Calculated properties

CdHg2I6 (I-42m)
functional: r2SCAN
mean atomic volume: 56.6 Å^3/atom

PdSe (palladium(II) selenide) (P4_2/m)
functional: r2SCAN
D_calc: 7.68 g cm⁻³
E_coh per atom: 3.70 eV per atom
DOS(EF): 0.05 per eV per atom
measured: density = 7.8 g/cm³

Ta2MgYN4 (Pnnm)
functional: r2SCAN
mean atomic volume: 11.2 Å^3/atom

PtCoF6 (R-3)
functional: r2SCAN
D_calc: 6.23 g cm⁻³
decomposition energy ΔEd (compound minus competing phases): -101 meV atom⁻¹
E_coh per atom: 3.80 eV per atom
measured: density = 6.09 g/cm³ (LiSbF6 type, powder)

AuPrSb2 (P4/nmm)
functional: r²SCAN+rVV10
ΔHf: -0.81 eV per atom

Rb3CsF4 (Pm-3m)
functional: PBE
mean atomic volume: 25.1 Å^3/atom

AlOCl (Pmmn)
functional: PBE0
PBE0 band gap: 8.01 eV

SnCuCl3 (R3c)
functional: r²SCAN+rVV10
ΔHf: -0.92 eV per atom